Computed values

Task: estimate the r2SCAN result for Mn replacing Cr (Mn_{Cr}) (14-fold site) in Cr3MoV4 in Pmmm, No. 47 (1 in 12).
Answer: length of lattice vector a 2.944 Å, b 4.172 Å, c lattice constant 8.259 Å, mean dopant-site bond length (CN = 14) 2.707 Å and relative change in volume per atom -0.283 %

Q: What does PBEsol give for PtTa in P4/nmm, No. 129?
A: The incompressibility is 254 GPa.

Q: What does MGGAC give for ZrBaGeO5 in C2/c, No. 15?
A: The calculated largest spacing between adjacent energy levels near the Fermi level is 4.535 eV and the calculated E_LUMO − E_HOMO is 4.535 eV.

Task: estimate the HSE06 result for the (110) surface of Ni2Pt2Co3Fe3 in P4mm, No. 99 (3.9 Å film).
Answer: magnetization M 1.80 μB/atom

Task: estimate the HSE06 result for Y2FeAl4Ge2 in I4/mmm.
Answer: N(E) within ~0.4 eV of EF 0.295 states/eV per atom

Task: estimate the PBEsol result for Zr6PdIn in I4/mmm.
Answer: lowest optical-branch frequency at the BZ center (negative for an imaginary mode) 73.26 cm-1

Q: What does PET-MAD-S 1.6+D3(BJ) (machine-learned potential) give for AgScTe2 in P-3m1, No. 164?
A: The polycrystalline shear modulus in the Voigt-Reuss-Hill approximation is 13.16 GPa, the Young's modulus E in the Hill approximation is 36.72 GPa, the C11 is 84.73 GPa, the C12 is 48.58 GPa, the C13 is 47.09 GPa and the C33 is 73.81 GPa.

Q: What does rev-vdW-DF2 give for MgBaGe in Cmcm, No. 63?
A: The N(E) within ~0.4 eV of EF is 0.288 states/eV per atom.

Task: estimate the PBEsol result for a thin (110)-oriented layer of Pt5Co (about 8 Å thick ({100} on the underlying cubic axes), with Fe for the outermost Co).
Answer: magnetization M 0.56 μB/atom

Task: estimate the PBEsol result for a neutral Ni-on-S antisite defect (Ni_{S}) (next to 3 Co and 1 Ni) in NiCo5S8 in I-4m2, No. 119 (28-atom cell, from the pure elements).
Answer: E_f 3.52 eV

Q: What does HISS+SOC give for the (010) surface of Al3B2P4As in Cm, No. 8 (3.6 Å film)?
A: The calculated band gap is 2.69 eV.

Task: estimate the r2SCAN result for Ba replacing K (Ba_{K}) (site 1 of 2) in TlScK2I6 in R3, No. 146 (1 in 8).
Answer: length of lattice vector a 8.489 Å, c lattice constant 21.90 Å, mean dopant-site bond length (CN = 6) 3.479 Å and relative change in volume per atom 0.648 %

Q: What does r2SCAN give for the (101) surface of Rh2BaGe2 in I4/mmm, No. 139 (11.8 Å film)?
A: The N(E) within ~0.2 eV of EF is 0.561 states/eV per atom.

Q: What does HSE06 give for a neutral H interstitial in Mg2OS in Pmmn (32-atom cell)?
A: The calculated largest spacing between adjacent energy levels near the Fermi level is 4.045 eV and the calculated E_LUMO − E_HOMO is 0.000 eV.

Task: estimate the r2SCAN+rVV10 result for the (010) surface of Ni3Pt2Co in Cm, No. 8 (5.3 Å film).
Answer: N(E) within ~0.2 eV of EF 0.821 states/eV per atom, spin polarization around the Fermi energy -51.80 % and largest single-site spin moment (m_max) 2.231 Bohr magnetons

Task: estimate the PET-OMAD-S (machine-learned potential) result for ordered Mg0.5Zn0.5S in Pmn2_1, No. 31.
Answer: volume 20.8 Å^3/atom